First-principles data

NbTc<sub>4</sub>Ge<sub>2</sub> (P4<sub>2</sub>/mnm) / r2SCAN / average volume per atom: 15 Å³ per atom